Computed values

| Formula | Symmetry | Case | Functional | Remark | Result | experimental value |
|---|---|---|---|---|---|---|
| CaTa2O4 | Pbcn | - | HSE06 hybrid DFT | - | V/N 12.5 Å³ per atom | - |
| NaSiAsTe | Pca2_1 | - | r2SCAN meta-GGA | - | mass density 3.82 g cm⁻³; energy above the convex hull of competing phases 41 meV per atom; cohesive energy per atom 3.21 eV/atom | - |
| Gd3CuO6 | P-1 | - | r2SCAN+U, with HSE06's ε∞ | - | maximum zone-center phonon frequency with LO-TO splitting 673 cm^-1; refractive index for light polarised along the slowest principal axis 2.34 | - |
| CuHg2GaTe4 | Pmn21 | (100) surface | r2SCAN+rVV10 | perhaps lowered by a distortion | γ_surf 0.32 J/m^2 | - |
| KCr(TeO3)2 | R3 | - | r2SCAN+U | - | mass density 4.58 g cm⁻³; energy above the convex hull of competing phases 18 meV per atom | - |
| Ag2ZnSiTe4 | I-42m | - | r2SCAN+rVV10 | - | mass density 5.78 g cm⁻³; energy above the convex hull of competing phases 34 meV per atom; cohesive energy per atom 3.02 eV/atom | - |
| KSbP2S6(10-1) surface | P2_1 | - | r2SCAN+rVV10 | - | IP 6.22 eV | - |
| Mg2Cu2Be15 | R-3m | - | r2SCAN meta-GGA | - | bulk modulus B0 108 GPa | - |
| Rb2BrCl5(100) surface | Pmn2_1 | - | r2SCAN+rVV10 | - | IP 6.66 eV | - |
| BiMgSeI3 | P3m1 | - | r2SCAN+rVV10 | - | shear modulus G 11 GPa; modulus of elasticity 28 GPa | - |
| Si8BC8P | P3m1 | - | HSE06 with spin-orbit coupling where it matters, at 300 K | - | HSE06 density-of-states hole mass mdh 1.00 m_0 | - |
| CuBe2BS4 | P-42m | - | r2SCAN meta-GGA | - | magnetization M 0.00 μ_B/atom | - |
| Zn2SiO4 (zinc orthosilicate) | I-42d | - | r2SCAN meta-GGA | - | mass density 4.67 g cm⁻³; energy above the convex hull of competing phases 15 meV per atom; cohesive energy per atom 4.96 eV/atom | Zn2SiO4 (willemite, R-3): density 4.17 g/cm³ (X-ray density from cell) |
| Cu3Be | P4/mmm | - | r2SCAN meta-GGA | - | magnetization M 0.00 μ_B/atom | - |
| ScHfTiN3(010) surface | Imm2 | - | r2SCAN meta-GGA | - | γ_surf 1.56 J/m^2 | - |
| TaFeAs | F-43m | (110) surface, no spin | r2SCAN meta-GGA | - | γ_surf 2.43 J/m^2 | - |
| K6NpB48 | Pm-3m | - | r2SCAN meta-GGA | the magnetic order is undecided | maximum local magnetic moment 3.59 Bohr magnetons; μ0M 0.07 T; absolute value of the spin polarization at EF 15 % | - |
| Zr10Co9CuSn2Bi8 | P-4 | - | r2SCAN meta-GGA | - | ΔHf -0.43 eV/atom | - |
| LiGa2PS2 | Cmc2_1 | - | r2SCANh | - | V/N 20.1 Å³ per atom | - |
| FeGa2N3 | I-4m2 | - | HSE06 hybrid DFT | - | calculated min. direct gap 3.42 eV | - |
| LiDy4MgHfTaO12 | P-1 | - | r2SCAN+rVV10 | 4f moments left out | magnetization M 0.00 μ_B/atom | - |
| ScV5C6 | C2/m | - | r2SCAN meta-GGA | - | magnetization M 0.00 μ_B/atom | - |
| RbBaSb(011) surface | Pnma | - | r2SCAN meta-GGA | - | γ_surf 0.31 J/m^2 | - |
| YSi3O | P-3m1 | - | HSE06 hybrid DFT | - | calculated min. direct gap 2.01 eV | - |